With rev-vdW-DF2//r²SCAN+rVV10, we obtain for the etch step COF2(g) → COF (on 1 La and 1 O) + F (on 3 La), with the surface's La-O formed (COF2 breaking its C-F bond) on h-La2O3(0001), bare (1.20 nm² surface cell) (remark: not checked against measurements) a reaction energy from separated reactants to product of -2.36 eV.